| compound | space group | case | theory | remark | result |
|---|---|---|---|---|---|
| reaction Ti(CH3)2Cp2* → Ti(CH2)(CH3)Cp2* + H* on Si-terminated TiSi(210) (axes b < c < a) | - | - | RPBE//rev-vdW-DF2 | this method puts whole depositions too far uphill | reaction energy (each species adsorbed separately) 0.33 eV |
| diamond (111) (H-terminated apart from the reacting site) | - | reaction H(g) + CH3* → CH2* + H2(g) (abstraction by a radical) at a surface C atom, C-H at a neighbouring site, 0.88 nm² periodic surface cell | r2SCAN+rVV10 | this method missed its lab check on barriers | activation barrier (from the adsorbed state) 0.32 eV; transition-state energy (relative to the separated reactants) 0.21 eV; reverse barrier (from the adsorbed products) 0.59 eV; overall barrier (largest rise from any state to a later one, desorption included) 0.32 eV |
| Hf(OtBu)4 adsorbed on W(110), with half a layer of O in threefold hollows (2×1) | - | molecular adsorbate, areal density 0.59 nm⁻² | r2SCAN+rVV10 | at best metastable, as a reacted form is lower in r2SCAN+rVV10 | net Bader charge on the adsorbate 0.07 e; work function change on adsorption -0.82 eV |
| a-InGaZnO₄ at a low density of 4.75 g/cm³ | - | O atom (bonded to 2 In, 1 Ga and 1 Zn at 1.92 to 2.29 Å), no defects, quench #1 | HSE06 on r2SCAN geometries | such values missed their lab check; a learned potential made the glass | quadrupole coupling C_Q of ¹⁷O -2.24 MHz |
| zinc-blende indium(III) arsenide | F4̄3m | C_{In}, charge state +1, free-carrier scattering neglected, defect concentration 1 × 10²⁰ cm⁻³, T = 300 K, RTA | PBEsol (partly with r2SCAN force constants) + T-matrix and Boltzmann transport | the same calculation in r2SCAN missed its lab check on dopants that give free carriers; the defect's scattering is probably a little low; from a small supercell, whose images affect the defect strongly; the host's gap nearly or wholly closes in this functional | phonon frequency (below which 50% of the heat is carried) 0.83 THz; phonon mean free path (below which 50% of the heat is carried) 400 nm |
| Ni/Si-terminated NiSi(111) with adsorbed cyclo-CH(SiH₂)CHCHCHCH | - | - | RPBE//rev-vdW-DF2 | the same calculation in rev-vdW-DF2 missed its lab check | formation energy (against SiH4(g), CH4(g) and H2(g)) 6.03 eV |
| a-Ga₂O₃ | - | Ga atom (neighbours O at 1.88, 1.94, 2.08 and 2.31 Å; nearest metal Ga at 2.99 Å; 1.89 Å from the defect) with the most spin in its sphere at an O vacancy (charge +1; the missing O was bonded to 3 Ga; nearest metals Ga at 1.9 Å, Ga at 2.3 Å, Ga at 2.9 Å, Ga at 3.2 Å and Ga at 3.5 Å) | LAK on r2SCAN geometries | a learned potential made the glass; this form is never the stable one in HSE06 | net s spin on the atom (in its PAW sphere) 0.207 electrons; net p spin on the atom (in its PAW sphere) 0.121 electrons; net d spin on the atom (in its PAW sphere) -0.002 electrons |
| gaseous Ni(OH)2 | - | name: dihydroxonickel | B2GP-PLYP-D3(BJ)//ωB97X-D3(BJ) | not checked against measurements; spin-contaminated | vertical electron affinity 1.27 eV; adiabatic electron affinity 1.58 eV; anion vertical detachment energy 1.76 eV |
| bare W(110) versus amorphous Si3N4 with 4.3 NH2 and 4.3 NH per nm² | - | initial uptake of methoxo(methyl)bis(methylcyclopentadienyl)hafnium after the inhibitor (dimethylamino)trimethylsilane (100 Pa; a layer with a one-molecule gap in each cell wherever it stays), precursor at 10 Pa | transition-state theory on rev-vdW-DF2//r2SCAN+rVV10 (no better than guessing on published processes) | this method missed its lab check on sticking probabilities; first steps on ideal surfaces, not a film's selectivity; one patch of a glass that a learned potential made; the limits are for a further step that takes 1 s or no time; the slab has a lower form; this approach missed its lab check on selectivity; uptake on W(110) is rough | lower limit of log10 of the uptake rate on W(110) over that on Si3N4 (250 °C) 6.2; lower limit of log10 of the uptake rate on W(110) over that on Si3N4 (350 °C) 3.3; upper limit of log10 of the uptake rate on W(110) over that on Si3N4 (250 °C) 10.1; upper limit of log10 of the uptake rate on W(110) over that on Si3N4 (350 °C) 9.9 |
| initially unpassivated RuAl(110) with hydrogen adsorbed to an areal density of 4.0 atoms/nm² | - | removal of one surface atom as Ru(g), A = 1.00 nm² per surface cell | r2SCAN+rVV10 | not checked against measurements; an upper bound; r2SCAN+rVV10's magnetism here may be an artefact | removal energy (at the easiest site found, with any ligands taken from the surface) 7.42 eV |
| SF₄/Ge(100) adsorption system, bare p(2×2) substrate with buckled dimers | - | coverage 0.78 per nm², reacted: split into SF2 (on Ge) and 2 × F (on Ge), 2 S-F bonds opened | r2SCAN+rVV10 | this method missed its lab check; other products may be lower | reactive adsorption energy from the gas (negative if exothermic) -3.09 eV |
| Zn on Ge's site in free-standing monolayer GeSe (puckered) | - | - | HSE06 | a lower bound, as the guest's own compounds aren't counted; not checked against measurements | formation energy when neutral (Ge-rich, with Zn from hcp Zn) -0.75 eV; formation energy when neutral (Se-rich, with Zn from hcp Zn) -1.11 eV |
| SiCl₂F₂* → SiClF₂* + Cl* on the Si-terminated Mo₃Si(110) surface | - | - | RPBE//rev-vdW-DF2 | not checked against measurements | reaction energy (each species adsorbed separately) -0.63 eV |
| zinc-blende gallium(III) phosphide | - | W_{Ga}, most stable configuration of each charge state | r2SCAN | not checked against measurements | relaxation volume (charge 0) 2.5 Å³; slope of the formation energy with tensile biaxial strain in the (001) plane (charge 0, minimum over orientations) -25 meV/%; slope of the formation energy with tensile biaxial strain in the (001) plane (charge 0, maximum over orientations) 4 meV/%; slope of the formation energy with tensile strain under uniaxial stress along [110] (charge 0, minimum over orientations) -12 meV/%; slope of the formation energy with tensile strain under uniaxial stress along [110] (charge 0, maximum over orientations) 2 meV/% |
| β-phase Ga₂O₃ (C2/m) at a doping level of 1.6×10²¹ cm⁻³ (Sb substituting for 4.17% of the Ga atoms) | - | ordered array of neutral impurities, 6 nearest-neighbor O, pure host's r2SCAN lattice, local symmetry Cs, spin-orbit coupling neglected | r2SCAN | not checked against measurements; another form is close in energy, and other methods may prefer it | computed mean energy of the Sb s level in the gap (above the valence band edge) 2.34 eV; computed bottom of the Sb s level in the gap (above the valence band edge) 2.07 eV; computed top of the Sb s level in the gap (above the valence band edge) 2.43 eV; filling of the Sb s level in the gap 100 %; share on Sb of the Sb s level in the gap 34 % |
| free-standing α-Al₂O₃(101̄0) slab (corundum, R3̄c) with 12 cation layers | - | 3 adsorbed HF per face per 62 Å² surface unit cell, indices based on a 4.8 × 4.8 × 13.0 Å unit cell | r2SCAN+rVV10 | not checked against measurements | mean bond length in cation layer 1 (counted from the surface, mean of both faces) 1.828 Å; mean bond length in cation layer 2 (counted from the surface, mean of both faces) 1.883 Å; mean bond length in cation layer 3 (counted from the surface, mean of both faces) 1.892 Å; mean bond length in cation layer 4 (counted from the surface, mean of both faces) 1.900 Å; mean bond length in cation layer 5 (counted from the surface, mean of both faces) 1.900 Å; mean bond length in cation layer 6 (counted from the surface, mean of both faces) 1.899 Å |